- L12 PtNi3 (Pm-3m): MACE-MPA-0 (machine-learned potential) bulk modulus B0 213 GPa
- alpha-iron: PBE bulk modulus B0 193 GPa [observed: bulk modulus 169.8 GPa (bcc)]
- trigonal LuYO3 (P3m1): PBE bulk modulus B0 149 GPa
- tetragonal barium aluminum niobate (Ba2AlNbO6) (P4/mmm), on the lattice of Ba2FeNbO6: PBEsol bulk modulus B0 145 GPa